## Hf2N (P-3m1)
PBEsol with spin–orbit coupling results
plasma frequency along the a axis: 4.0 eV
Drude plasma energy ħω_p in the c direction: 4.5 eV

## LiMoO4Rb (Cc)
r2SCAN results
remark: without LO-TO splitting
highest phonon wavenumber at q = 0 (without LO–TO splitting): 934 cm⁻¹

## CdMgTe2 (P-4m2), electrons in the conduction band
HSE06 with spin–orbit coupling results
maximum S²σ/τ at room temperature: 1.6 ×10¹⁰ W/(m K² s)
maximum S²σ/τ at 600 K: 5.0 ×10¹⁰ W/(m K² s)
maximum S²σ/τ at 900 K: 13 ×10¹⁰ W/(m K² s)

## YCrO4 (I41/a)
HSE06 results
optical dielectric constant: 4.63
refractive index: 2.15
linear birefringence: 0.068
reflectance in the transparent region below the gap: 0.133
electronic dipole polarizability: 9.20 Å³ per formula unit